Calculated properties

trigonal MgZn₂P₂ in P-3m1 (temperature: 900, bands: hse06, doping: 21) was studied in Boltzmann transport at a constant relaxation time (r2SCAN's bands fitted to HSE06's, with spin-orbit coupling), where its Seebeck coefficient at 900 K and an electron concentration of 10²¹ cm⁻³ in the constant relaxation time approximation equals -103 uV/K, its electron conductivity effective mass at n = 10²¹ cm⁻³ and 900 K equals 0.32 m_0, its Fermi surface complexity factor at an electron concentration of 10²¹ cm⁻³ and 900 K equals 7.6, its (S²σ)_max for electron doping (CRTA, τ = 10 fs, T = 900 K) equals 95.8 μW/(cm K²), its peak thermoelectric power factor (PF) for electrons along the most favorable axis at 900 K with a constant relaxation time of 10 fs equals 124.6 μW/(cm K²) and its n-type PF_best/PF_worst at 900 K and the optimal doping for the best axis equals 3.0.